Computed values

When a surface Zn atom (bonded to 3 O, and to Cl of the adsorbate; 1.3 Å below the adsorbate-free surface's top heavy atom; one of 2 alike) beside reacted AlCl3 (split into AlCl2 (on O and Zn) and Cl (on Zn)) on hydroxylated wurtzite ZnO(0001), with 5.6 bridging OH per nm² (coverage 0.92 per nm²) is calculated with r²SCAN ΔSCF on r²SCAN+rVV10 geometries (remark: its lab check passed, but had no case like this; the slab has an unscreened polarization field; other products may be lower), the relaxation contribution to the Zn 2p3/2 chemical shift with respect to the substrate peak is 0.09 eV.